Simulation summary

Calculations on type-A CoSi2 on silicon doped at 3 × 10²⁰ cm⁻³ with platinum first at the interface and antimony occupying 1/3 of the sites in plane 0 with LDA yield a work of separation per unit area of 2.62 J/m2, a depth of E_F in the slab's own bands of 0.00 eV, a log10 of the n-type specific contact resistivity of -9.15 Ω cm² and a log10 of the p-type specific contact resistivity of -8.97 Ω cm².
With PBEsol, we obtain for Pb3ZnGe5O14 (C2) a calculated minimum direct energy gap of 2.58 eV.